DFT results

Experimentally, SrMgF4 (Cmcm) has a density of 3.9 g/cm³ (X-ray density, X-ray powder diffraction). With r2SCAN meta-GGA, we obtain for orthorhombic SrMgF4 (strontium magnesium fluoride) in Cmc21, No. 36 a volumetric mass density of 3.92 g/cm3, a decomposition energy ΔE_d (compound minus competing phases) of 18 meV atom⁻¹ and an atomization energy per atom of 5.19 eV per atom. Calculations on tetragonal RhLaAs in P4/nmm, No. 129 with r²SCAN+rVV10 yield a volumetric mass density of 8.19 g/cm3, a decomposition energy ΔE_d (compound minus competing phases) of 198 meV atom⁻¹, an atomization energy per atom of 5.45 eV per atom and a density of states at the Fermi level of 0.40 per eV per atom. With r2SCAN meta-GGA, we obtain for BaPdP in P21/c a volumetric mass density of 6.02 g/cm3, a decomposition energy ΔE_d (compound minus competing phases) of -80 meV atom⁻¹ and an atomization energy per atom of 4.28 eV per atom. When SrAg2Si2 (I4/mmm) is measured, the density is 5.94 g/cm³ (ThCr2Si2 type, X-ray density, X-ray diffraction). With DFT (PBE), we obtain for SrAg2Si2 in I4/mmm a volumetric mass density of 5.82 g/cm3, a decomposition energy ΔE_d (compound minus competing phases) of -20 meV atom⁻¹, an atomization energy per atom of 3.46 eV per atom and a density of states at the Fermi level of 0.30 per eV per atom. With r2SCAN meta-GGA, we obtain for tetragonal Re2ThSi2C in P4/mmm, No. 123 a volumetric mass density of 12.08 g/cm3, a decomposition energy ΔE_d (compound minus competing phases) of 87 meV atom⁻¹, an atomization energy per atom of 6.77 eV per atom and a density of states at the Fermi level of 0.65 per eV per atom. Calculations on LaPdSi3 in I4mm with r2SCAN meta-GGA yield a volumetric mass density of 5.95 g/cm3, a decomposition energy ΔE_d (compound minus competing phases) of 5 meV atom⁻¹, an atomization energy per atom of 5.13 eV per atom and a density of states at the Fermi level of 0.25 per eV per atom. With r2SCAN meta-GGA, we obtain for TiNb3Cu2 in P4mm a volumetric mass density of 7.95 g/cm3, an atomization energy per atom of 5.29 eV per atom and a density of states at the Fermi level of 0.834 per eV per atom. Calculations on tetragonal V2TiScGe2 in P4mm, No. 99 with r2SCAN meta-GGA yield a volumetric mass density of 5.89 g/cm3, an atomization energy per atom of 4.94 eV per atom and a density of states at the Fermi level of 0.775 per eV per atom. With r2SCAN meta-GGA, we obtain for brannerite-type magnesium metavanadate in C2/m, No. 12 a volumetric mass density of 3.66 g/cm3, a decomposition energy ΔE_d (compound minus competing phases) of 13 meV atom⁻¹ and an atomization energy per atom of 5.77 eV per atom. Experiment gives OsPS (P21/c) a density of 9.24 g/cm³ (arsenopyrite type, 298 K, X-ray density). With r2SCAN meta-GGA, we obtain for monoclinic OsPS in P21/c, No. 14 a volumetric mass density of 9.23 g/cm3, a decomposition energy ΔE_d (compound minus competing phases) of 74 meV atom⁻¹ and an atomization energy per atom of 5.39 eV per atom. With r2SCAN meta-GGA, we obtain for BaOs2P2 in I4/mmm a volumetric mass density of 9.55 g/cm3, a decomposition energy ΔE_d (compound minus competing phases) of -131 meV atom⁻¹, an atomization energy per atom of 5.82 eV per atom and a density of states at the Fermi level of 0.34 per eV per atom. Calculations on orthorhombic ZnBePoTe in Pmc21, No. 26 with r²SCAN+rVV10 yield a volumetric mass density of 6.44 g/cm3 and an atomization energy per atom of 2.96 eV per atom. With r2SCAN meta-GGA, we obtain for tetragonal CuErSb2 in P4/nmm, No. 129 a volumetric mass density of 8.81 g/cm3, a decomposition energy ΔE_d (compound minus competing phases) of 14 meV atom⁻¹ and a density of states at the Fermi level of 0.30 per eV per atom. With r2SCAN meta-GGA, we obtain for K5ZnP2 in R-3m a volumetric mass density of 2.13 g/cm3, an atomization energy per atom of 1.86 eV per atom and a density of states at the Fermi level of 0.553 per eV per atom. Calculations on hexagonal Al3Pd2Y in P6/mmm, No. 191 with r2SCAN meta-GGA yield a volumetric mass density of 6.07 g/cm3, a decomposition energy ΔE_d (compound minus competing phases) of -35 meV atom⁻¹, an atomization energy per atom of 4.75 eV per atom and a density of states at the Fermi level of 0.37 per eV per atom. With r2SCAN meta-GGA, we obtain for monoclinic Bi2NiSm in P21/m, No. 11 a volumetric mass density of 10.50 g/cm3, a decomposition energy ΔE_d (compound minus competing phases) of 38 meV atom⁻¹ and a density of states at the Fermi level of 0.62 per eV per atom. Calculations on trigonal Bi2Zr2P in P-3m1, No. 164 with DFT (PBE) yield a volumetric mass density of 8.00 g/cm3, a decomposition energy ΔE_d (compound minus competing phases) of 61 meV atom⁻¹, an atomization energy per atom of 4.93 eV per atom and a density of states at the Fermi level of 0.57 per eV per atom. Calculations on rhombohedral SnRe53 in R32, No. 155 with DFT (PBEsol) yield a volumetric mass density of 20.99 g/cm3 and a density of states at the Fermi level of 0.79 per eV per atom. In the lab, PtB (hexagonal, P63/mmc) shows a density of 17.25 g/cm³ (theoretical density). Calculations on PtB in P-3m1 with DFT (PBE) yield a volumetric mass density of 14.53 g/cm3, a decomposition energy ΔE_d (compound minus competing phases) of 6 meV atom⁻¹, an atomization energy per atom of 6.08 eV per atom and a density of states at the Fermi level of 0.09 per eV per atom. With rev-vdW-DF2, we obtain for monoclinic ZrSeS2 in P21/m, No. 11 a volumetric mass density of 4.53 g/cm3 and a decomposition energy ΔE_d (compound minus competing phases) of -8 meV atom⁻¹. With r2SCAN meta-GGA, we obtain for hexagonal TiHf2O3 in P-62m, No. 189 a volumetric mass density of 10.57 g/cm3, an atomization energy per atom of 7.07 eV per atom and a density of states at the Fermi level of 0.027 per eV per atom. In the lab, ScSr2SbO6 (tetragonal) shows a density of 5.49 g/cm³. With DFT (PBEsol), we obtain for monoclinic ScSr2SbO6 in C2/m, No. 12 a volumetric mass density of 5.63 g/cm3. With r2SCAN meta-GGA, we obtain for orthorhombic CdPtCa in Pnma, No. 62 a volumetric mass density of 8.71 g/cm3, an atomization energy per atom of 3.74 eV per atom and a density of states at the Fermi level of 0.341 per eV per atom. With r2SCAN meta-GGA, we obtain for orthorhombic ThY3P4 in Cmmm, No. 65 a volumetric mass density of 5.49 g/cm3, a decomposition energy ΔE_d (compound minus competing phases) of 2 meV atom⁻¹, an atomization energy per atom of 5.83 eV per atom and a density of states at the Fermi level of 0.21 per eV per atom. Experiment gives ThC (Fm-3m) a density of 10.67 g/cm³ (cubic, theoretical) and a cohesive energy of 1435 kJ/mol, or 7.436 eV per atom (heats of formation). Calculations on rock-salt thorium monocarbide in Fm-3m, No. 225 with r2SCAN meta-GGA yield a volumetric mass density of 10.51 g/cm3, a decomposition energy ΔE_d (compound minus competing phases) of -2 meV atom⁻¹, an atomization energy per atom of 7.19 eV per atom and a density of states at the Fermi level of 0.40 per eV per atom. Calculations on monoclinic AgLaC in C2/m, No. 12 (no spin) with r²SCAN+rVV10 yield a volumetric mass density of 7.01 g/cm3, an atomization energy per atom of 5.30 eV per atom and a density of states at the Fermi level of 0.434 per eV per atom. Calculations on orthorhombic Al20Mg2Sc in Amm2, No. 38 with r2SCAN meta-GGA yield a volumetric mass density of 2.75 g/cm3, a decomposition energy ΔE_d (compound minus competing phases) of 25 meV atom⁻¹, an atomization energy per atom of 3.51 eV per atom and a density of states at the Fermi level of 0.35 per eV per atom. Experimentally, Li3AlN2 (Ia-3) has a density of 2.33 g/cm³ (cubic, experimental). With r2SCAN meta-GGA, we obtain for cubic Li3AlN2 (lithium aluminum nitride) in Ia-3, No. 206 a volumetric mass density of 2.41 g/cm3, a decomposition energy ΔE_d (compound minus competing phases) of -154 meV atom⁻¹ and an atomization energy per atom of 3.98 eV per atom. In the lab, WS2 (P63/mmc) shows a density of 7.5 g/cm³ (tungstenite, hexagonal, 283 K) and a cohesive energy of 5.71 eV per atom (heats of formation). With r²SCAN+rVV10, we obtain for 2H-WS2 in P63/mmc a volumetric mass density of 7.58 g/cm3, a decomposition energy ΔE_d (compound minus competing phases) of -916 meV atom⁻¹ and an atomization energy per atom of 5.77 eV per atom. With r2SCAN meta-GGA, we obtain for cubic RuNb3 in Pm-3n, No. 223 a volumetric mass density of 9.28 g/cm3, a decomposition energy ΔE_d (compound minus competing phases) of 9 meV atom⁻¹, an atomization energy per atom of 6.64 eV per atom and a density of states at the Fermi level of 0.75 per eV per atom. Calculations on Ba3CaNd8Pd4O20 in Pnc2 with r2SCAN meta-GGA yield a volumetric mass density of 7.26 g/cm3 and a decomposition energy ΔE_d (compound minus competing phases) of 32 meV atom⁻¹. With r2SCAN meta-GGA, we obtain for tetragonal MgLaSi in I4/mmm, No. 139 a volumetric mass density of 4.26 g/cm3, an atomization energy per atom of 4.02 eV per atom and a density of states at the Fermi level of 0.428 per eV per atom.